According to DFT (r2SCAN), the (010) surface plane of Ba3Al2Ge4 (C2/m, monoclinic) (t_film = 6.5 Å) has a calculated band gap E_g of 0.00 eV.
According to DFT (r2SCAN), the (11-20) surface of Ti4CP2N (P-3m1) (7.8 Å film) has a calculated band gap E_g of 0.00 eV.
At the DFT-PBEsol level, KMgZn3Bi3 (R3m, rhombohedral) shows a calculated band gap E_g of 0.00 eV.
At the hybrid DFT (HSE06) level, BaLaBi (I4/mmm) shows a calculated band gap E_g of 0.00 eV.
According to hybrid DFT (HSE06), the (100) surface plane of GdPt2Si2 (P4/nmm, tetragonal) (t_film = 6.3 Å) has a calculated band gap E_g of 0.00 eV.
According to mTASK, Na4CuAgCl6 (Cmmm, orthorhombic) has a calculated band gap E_g of 2.54 eV.
At the HISS level, the (11-20) surface plane of RbSbTe2 (R3m, rhombohedral) (t_film = 4.4 Å) shows a calculated band gap E_g of 2.45 eV.
According to HISS, the (010) surface plane of RhNbO4 (P2/c, monoclinic) (t_film = 17.1 Å) has a calculated band gap E_g of 3.12 eV.
At the HSE06+D3(BJ) level, ZnIn2S4 (R3m, rhombohedral) shows a calculated band gap E_g of 1.11 eV. Experiment gives ZnIn2S4 (phase not stated) an optical gap of 2.47 eV (powder, direct Tauc plot, sample DI-120 prepared at 120 C, diffuse reflectance).
At the hybrid DFT (HSE06) level, ordered CaPb2Te0.5Se1.5S (Pmm2, orthorhombic) shows a calculated band gap E_g of 1.32 eV.
According to DFT-PBEsol, matlockite-type BaFCl (P4/nmm, tetragonal) has a calculated band gap E_g of 5.24 eV.
According to HSEsol, CoPdNi4 (C2/m, monoclinic) has a calculated band gap E_g of 0.00 eV.
At the DFT-PBEsol level, Mg4Hf2Ti2P3N5 (P1, triclinic) shows a calculated band gap E_g of 0.00 eV.
At the HISS level, the (001) surface of BaCuSnSb (Cmcm) (12.0 Å film) shows a calculated band gap E_g of 0.00 eV.
At the DFT-PBEsol level, ordered Mg0.75Cd0.25HfBi (Amm2, orthorhombic) shows a calculated band gap E_g of 0.00 eV.
According to HSE12s+SOC, TaRuRhGe (I-4m2, tetragonal) has a calculated band gap E_g of 0.00 eV.
At the hybrid DFT (HSE06) level, the (010) surface plane of V2CuGa (P21/m, monoclinic) (t_film = 7.8 Å) shows a calculated band gap E_g of 0.00 eV.
At the DFT (r2SCAN) level, the (100) surface plane of Sc2MoGa5 (I4mm, tetragonal) (t_film = 6.1 Å) shows a calculated band gap E_g of 0.00 eV.
At the DFT (LDA) level, the (0001) surface plane of Li2ZnSi (P63/mmc, hexagonal) (t_film = 8.1 Å) shows a calculated band gap E_g of 0.00 eV.
According to hybrid DFT (HSE06), the (110) surface plane of ordered TiIn0.8Ga0.2 (P4/mmm, tetragonal) (t_film = 8.3 Å) has a calculated band gap E_g of 0.00 eV.
At the HSE03 level, the (10-10) surface of Ta2Fe3Co (P63/mmc) (4.1 Å film) shows a calculated band gap E_g of 0.00 eV.
According to HSE12, TlTaSe3 (Pnma, orthorhombic) has a calculated band gap E_g of 1.12 eV.
At the hybrid DFT (HSE06) level, the (10-10) surface of Ba2Au6Ge3 (P-62m) (13.6 Å film) shows a calculated band gap E_g of 0.00 eV.
At the hybrid DFT (HSE06) level, MoW2Ge3Si3 (Amm2, orthorhombic) shows a calculated band gap E_g of 0.00 eV.
According to hybrid DFT (HSE06), the (010) surface plane of Ba2PdPH (P21/m, monoclinic) (t_film = 8.8 Å) has a calculated band gap E_g of 1.58 eV.
According to WC, ordered Ba0.75Sr0.25Si2 (P-3m1, trigonal) has a calculated band gap E_g of 0.00 eV.
At the hybrid DFT (HSE06) level, the (100) surface of BaAu4As2 (C2/m) (8.0 Å film) shows a calculated band gap E_g of 0.00 eV.
At the hybrid DFT (HSE06) level, CaPd2GeSi (I4mm, tetragonal) shows a calculated band gap E_g of 0.00 eV.
According to DFT (r2SCAN), a 2D sheet of GeBi2Se4 (R-3m, rhombohedral) (1-layer slab) has a calculated band gap E_g of 1.07 eV.
At the HISS level, the (10-10) surface plane of Ta4Nb5 (P-3m1, trigonal) (t_film = 8.0 Å) shows a calculated band gap E_g of 0.00 eV.
At the DFT (LDA) level, Y4NbN5 (I4, tetragonal) shows a calculated band gap E_g of 0.00 eV.
According to DFT (r2SCAN), the (010) surface plane of RaMg2S3 (Immm, orthorhombic) (t_film = 5.2 Å) has a calculated band gap E_g of 3.46 eV.